Calculated properties

- trigonal Ta2N (tantalum heminitride) in #162, P bound to the N vacancy, the lowest of the inequivalent N sites, P next to 6 Ta: r²SCAN nearest P–Ta separation 2.33 Å, P offset from the closest perfect-lattice N position (a vacancy) 0.00 Å